DFT results

| formula | space group | method | remark | ΔEf [eV atom⁻¹] |
|---|---|---|---|---|
| Ag3PtNiY3 | P-62c, #190 | WC | doubtful: it includes the strain energy of another functional's geometry | -0.5 |